| formula | symmetry | method | linear specific heat coefficient γ_el (r2SCAN, incl. any SOC correction) [mJ/(mol K²)] |
|---|---|---|---|
| Y4GaS3 | I4/mmm | r2SCAN with the coupling to phonons | 4.96 |